wurtzite Al0.67Sc0.33N with Be on 6.25% of the cation sites and compensating vacancies on 2.08% of the N sites (stress-free, one quasi-random Al29Sc16Be3N47 cell) was studied in HSE06, where its piezoelectrically stiffened longitudinal sound velocity along the c axis equals 8.80 km s⁻¹.

wurtzite AlN with Sc on 16.7% of the cation sites ((0001) film at +2% biaxial strain, one quasi-random Al40Sc8N48 cell) was studied in r2SCAN (remark: not checked against measurements), where its piezoelectrically stiffened longitudinal sound velocity along the c axis equals 9.48 km s⁻¹.

wz-GaN with a cation-site Y concentration of 33.3% ((0001) film, in-plane biaxial strain -3%, a single quasi-random Ga32Y16N48 configuration) was studied in r2SCAN+rVV10 (remark: not checked against measurements), where its piezoelectrically stiffened longitudinal sound velocity along the c axis equals 6.88 km s⁻¹.

Within r2SCAN+rVV10, wz-AlN with a cation-site Sc concentration of 33.3% ((0001) film, in-plane biaxial strain -3%, a single quasi-random Al32Sc16N48 configuration) (remark: not checked against measurements) is found to have a piezoelectrically stiffened longitudinal sound velocity along the c axis of 9.53 km s⁻¹.

wurtzite AlN co-doped with In (12.5% of cation sites) and Y (12.5% of cation sites) (zero external stress, random alloy modelled by one Al36In6Y6N48 SQS) was studied in r2SCAN, where its piezoelectrically stiffened longitudinal sound velocity along the c axis equals 8.69 km s⁻¹.

Within LDA, wurtzite GaN with Li on 8.33% of the cation sites and P on 8.33% of the cation sites (stress-free, one quasi-random Ga40Li4P4N48 cell) (remark: not checked against measurements) is found to have a piezoelectrically stiffened longitudinal sound velocity along the c axis of 7.55 km s⁻¹.

wurtzite GaN with Ca on 16.7% of the cation sites and Nb on 8.33% of the cation sites (stress-free, one quasi-random Ga36Ca8Nb4N48 cell) was studied in r2SCAN+rVV10 (remark: not checked against measurements), where its piezoelectrically stiffened longitudinal sound velocity along the c axis equals 6.96 km s⁻¹.

Within LDA, wurtzite AlN co-doped with Zn (6.25% of cation sites) and Mo (2.08% of cation sites) (zero external stress, random alloy modelled by one Al44Zn3MoN48 SQS) is found to have a piezoelectrically stiffened longitudinal sound velocity along the c axis of 10.12 km s⁻¹.

wurtzite AlN co-doped with Zn (8.33% of cation sites) and Ta (4.17% of cation sites) (zero external stress, random alloy modelled by one Al42Zn4Ta2N48 SQS) was studied in HSE06, where its piezoelectrically stiffened longitudinal sound velocity along the c axis equals 9.70 km s⁻¹.

wurtzite AlN with Y on 25% of the cation sites (stress-free, one quasi-random Al36Y12N48 cell) was studied in LDA, where its piezoelectrically stiffened longitudinal sound velocity along the c axis equals 8.51 km s⁻¹.

wurtzite AlN with P on 2.08% of the anion sites (stress-free, Al48PN47 cell) was studied in r2SCAN+rVV10, where its piezoelectrically stiffened longitudinal sound velocity along the c axis equals 11.10 km s⁻¹.

Within r2SCAN+rVV10, wurtzite Al0.67Sc0.33N with Mg on 8.33% of the cation sites and Hf on 8.33% of the cation sites (stress-free, one quasi-random Al24Sc16Hf4Mg4N48 cell) is found to have a piezoelectrically stiffened longitudinal sound velocity along the c axis of 7.39 km s⁻¹.

wurtzite AlN with substitutional Zn (8.33% of cations) and substitutional O (8.33% of anions) (zero external stress, random alloy modelled by one Al44Zn4N44O4 SQS) was studied in LDA, where its piezoelectrically stiffened longitudinal sound velocity along the c axis equals 10.43 km s⁻¹.

wz-Al0.67Sc0.33N with a cation-site Y concentration of 8.33% (zero external stress, random alloy modelled by one Al28Sc16Y4N48 SQS) was studied in HSE06, where its piezoelectrically stiffened longitudinal sound velocity along the c axis equals 8.32 km s⁻¹.

wurtzite AlN with Ca on 8.33% of the cation sites and Zr on 8.33% of the cation sites ((0001) film at +1% biaxial strain, one quasi-random Al40Ca4Zr4N48 cell) was studied in PBEsol (remark: not checked against measurements), where its piezoelectrically stiffened longitudinal sound velocity along the c axis equals 9.01 km s⁻¹.

Within r2SCAN, wurtzite ZnO co-doped with Li (16.7% of cation sites) and In (16.7% of cation sites) (zero external stress, random alloy modelled by one Zn32Li8In8O48 SQS) (remark: not checked against measurements) is found to have a piezoelectrically stiffened longitudinal sound velocity along the c axis of 5.42 km s⁻¹.

Within r2SCAN, wz-GaN with a cation-site Gd concentration of 8.33% ((0001) film, in-plane biaxial strain +1%, a single quasi-random Ga44Gd4N48 configuration) (remark: not checked against measurements) is found to have a piezoelectrically stiffened longitudinal sound velocity along the c axis of 7.25 km s⁻¹.

wz-Al0.67Sc0.33N with a cation-site Y concentration of 16.7% ((0001) film, in-plane biaxial strain +1%, a single quasi-random Al24Sc16Y8N48 configuration) was studied in r2SCAN+rVV10 (remark: not checked against measurements), where its piezoelectrically stiffened longitudinal sound velocity along the c axis equals 7.74 km s⁻¹.

wurtzite GaN co-doped with Mg (25% of cation sites) and W (8.33% of cation sites) (zero external stress, random alloy modelled by one Ga32Mg12W4N48 SQS) was studied in HSE06 (remark: not checked against measurements), where its piezoelectrically stiffened longitudinal sound velocity along the c axis equals 7.03 km s⁻¹.

Within r2SCAN+rVV10, wurtzite AlN co-doped with Zn (25% of cation sites) and Zr (25% of cation sites) (zero external stress, random alloy modelled by one Al24Zn12Zr12N48 SQS) is found to have a piezoelectrically stiffened longitudinal sound velocity along the c axis of 7.40 km s⁻¹.

hexagonal wurtzite AlN having Zn on 18.8% of its cation sites and compensating vacancies on 6.25% of its N sites (zero external stress, random alloy modelled by one Al39Zn9N45 SQS) was studied in PBEsol, where its piezoelectrically stiffened longitudinal sound velocity along the c axis equals 9.20 km s⁻¹.

Within PBEsol, wz-AlN with a cation-site Sb concentration of 33.3% (zero external stress, random alloy modelled by one Al32Sb16N48 SQS) (remark: the gap is narrow, which makes responses unsure) is found to have a piezoelectrically stiffened longitudinal sound velocity along the c axis of 7.20 km s⁻¹.

Within LDA, wurtzite Al0.75Sc0.25N co-doped with Ca (8.33% of cation sites) and Zr (8.33% of cation sites) (zero external stress, random alloy modelled by one Al28Sc12Zr4Ca4N48 SQS) is found to have a piezoelectrically stiffened longitudinal sound velocity along the c axis of 7.99 km s⁻¹.

wurtzite AlN co-doped with Mg (8.33% of cation sites) and Hf (8.33% of cation sites) ((0001) film, in-plane biaxial strain +3%, a single quasi-random Al40Mg4Hf4N48 configuration) was studied in r2SCAN (remark: not checked against measurements), where its piezoelectrically stiffened longitudinal sound velocity along the c axis equals 8.53 km s⁻¹.

wurtzite AlN:Zr with 6.25% cation-site substitution and 2.08% of cation sites vacant for charge compensation ((0001) film, in-plane biaxial strain 0%, a single quasi-random Al44Zr3N48 configuration) was studied in r2SCAN+rVV10 (remark: not checked against measurements), where its piezoelectrically stiffened longitudinal sound velocity along the c axis equals 10.21 km s⁻¹.

wz-ZnO with a cation-site Mg concentration of 50% ((0001) film, in-plane biaxial strain -2%, a single quasi-random Zn24Mg24O48 configuration) was studied in r2SCAN+rVV10 (remark: not checked against measurements), where its piezoelectrically stiffened longitudinal sound velocity along the c axis equals 7.59 km s⁻¹.

wurtzite AlN with Mg on 25% of the cation sites and Hf on 25% of the cation sites, with the dopants confined to every second basal plane (stress-free, Al24Mg12Hf12N48 cell) was studied in PBEsol, where its piezoelectrically stiffened longitudinal sound velocity along the c axis equals 6.41 km s⁻¹.

wz-Al0.67Sc0.33N with a cation-site B concentration of 16.7% ((0001) film, in-plane biaxial strain +3%, a single quasi-random Al24Sc16B8N48 configuration) was studied in LDA (remark: not checked against measurements), where its piezoelectrically stiffened longitudinal sound velocity along the c axis equals 7.93 km s⁻¹.

Ga0.75Sc0.25N in the wurtzite structure with 2.08% of its cations and 2.08% of its nitrogen atoms removed to form compensating vacancies (zero external stress, random alloy modelled by one Ga35Sc12N47 SQS) was studied in HSE06 (remark: not checked against measurements), where its piezoelectrically stiffened longitudinal sound velocity along the c axis equals 7.26 km s⁻¹.

wurtzite GaN co-doped with Ca (25% of cation sites) and Si (25% of cation sites) (zero external stress, random alloy modelled by one Ga24Ca12Si12N48 SQS) was studied in HSE06 (remark: not checked against measurements), where its piezoelectrically stiffened longitudinal sound velocity along the c axis equals 7.78 km s⁻¹.

Within LDA, hexagonal wurtzite GaN having Ca on 6.25% of its cation sites and compensating vacancies on 2.08% of its N sites (zero external stress, random alloy modelled by one Ga45Ca3N47 SQS) (remark: not checked against measurements) is found to have a piezoelectrically stiffened longitudinal sound velocity along the c axis of 7.64 km s⁻¹.

Within LDA, wurtzite AlN co-doped with In (16.7% of cation sites) and Y (16.7% of cation sites) (zero external stress, random alloy modelled by one Al32In8Y8N48 SQS) is found to have a piezoelectrically stiffened longitudinal sound velocity along the c axis of 8.07 km s⁻¹.